Calculated properties

Zr₂TiAuC (space group P4/mmm) | r2SCAN meta-GGA | interband ε_2 at 3 eV 14 | interband ε_2 at 5 eV 13
Sc₄Rh₂CuAu (space group R-3m) | r2SCAN meta-GGA | B_0 126 GPa
ScCoP (space group P-62m) | r2SCAN meta-GGA | max. atomic-sphere spin moment m_s 1.12 μ_B
CaRh4Sb12 (space group Im-3) | r2SCAN meta-GGA | mean Bader charge on calcium atoms 1.41 e | mean Bader charge on rhodium atoms -0.61 e | mean Bader charge on antimony atoms 0.09 e
CaCeI₄ (space group P2/m) | r2SCAN+rVV10 | magnetization M 0.00 μB/atom
LiLaSn₂ (space group Cmcm) | r2SCAN meta-GGA | partial DOS of La 5d states at E_F per eV and La atom 0.41 | partial DOS of La 4f states at E_F per eV and La atom 0.098 | partial DOS of Sn 5s states at E_F per eV and Sn atom 0.032 | partial DOS of Sn 5p states at E_F per eV and Sn atom 0.20
Mn₂Ni₃Pt₂ (space group C2/m) | r2SCAN meta-GGA | partial DOS of Mn 3d states at E_F per eV and Mn atom 0.24 | partial DOS of Ni 3d states at E_F per eV and Ni atom 1.06 | partial DOS of Pt 5d states at E_F per eV and Pt atom 0.41
Ba₃SnTa₂O₉ (space group P-3m1) | r2SCAN shifted to the HSE06 gap | n(0) 2.19 | optical dielectric constant 4.79 | 589 nm refractive index 2.29 | long-wavelength refractive-index anisotropy 0.052 | optical birefringence at 589 nm 0.081 | direct absorption edge (α = 1 μm⁻¹) 2.93 eV
NaBaPtH₃ (space group P6₃/mmc) | r2SCAN shifted to the HSE06 gap | computed absorption onset relative to the band gap 0.75 eV | direct absorption edge (α = 10 μm⁻¹) 2.71 eV | direct absorption coefficient at 589 nm 0.00 per μm | ideal solar cell efficiency η (thickness L = 0.5 μm, direct absorption) 7.5 %
Zr₂Zn₃ (space group P4/mbm) | r2SCAN meta-GGA | R at λ = 450 nm 50 % | R at λ = 550 nm 61 % | R at λ = 633 nm 58 % | R at λ = 650 nm 58 %
Ni₃InTe₂ (space group I4/mmm) | r2SCAN meta-GGA | computed energy band gap 0.00 eV
WRh₄Pt₇ (space group P-1) | r2SCAN meta-GGA | EFG tensor eigenvalue V_zz for W 3.96 ×10²¹ V/m² | W-site field-gradient asymmetry parameter 0.51